Computed values

When Rb₄H₂O₂BrCl (#6) is calculated with HSE, the mixing energy relative to Rb₂HOBr and Rb₂HOCl in the P21/m structure is 1.847 meV per atom.